Calculated properties

Fe5Al4Ge (space group P4/mmm, no. 123)
functional: DFT-PBEsol
transverse elastic wave velocity in the polycrystal: 4.119 km s⁻¹
Debye temperature from elastic constants: 604.0 K

OsPt4Ni3 (space group I4/mmm)
functional: DFT-PBEsol
transverse elastic wave velocity in the polycrystal: 2.563 km s⁻¹
Debye temperature from elastic constants: 361.0 K

Li2InBS4 (space group Ama2, no. 40)
functional: PET-MAD-S 1.6 (machine-learned potential)
transverse elastic wave velocity in the polycrystal: 2.921 km s⁻¹
Debye temperature from elastic constants: 363.5 K

ordered ScCo2Sn0.5Ge0.5 (space group P4/nmm, no. 129)
functional: DFT-PBEsol
transverse elastic wave velocity in the polycrystal: 3.207 km s⁻¹
Debye temperature from elastic constants: 447.5 K

ordered Cd0.25Zn0.75S0.75Se0.25 (space group Cm, no. 8)
functional: DFT-PBEsol
transverse elastic wave velocity in the polycrystal: 2.370 km s⁻¹
Debye temperature from elastic constants: 285.2 K

Sc2AlNbO7 (space group C2/m, no. 12), C2/m order with 100% unlike pairs
functional: SevenNet-l3i5 (machine-learned potential)
transverse elastic wave velocity in the polycrystal: 3.437 km s⁻¹
Debye temperature from elastic constants: 482.3 K

Pd2Ni (space group I4/mmm, no. 139), spins ferromagnetic
functional: DFT-PBEsol
transverse elastic wave velocity in the polycrystal: 2.597 km s⁻¹
Debye temperature from elastic constants: 366.4 K

KAgGe2H6 (space group Pm, no. 6)
functional: DFT-PBEsol
transverse elastic wave velocity in the polycrystal: 1.169 km s⁻¹
Debye temperature from elastic constants: 151.1 K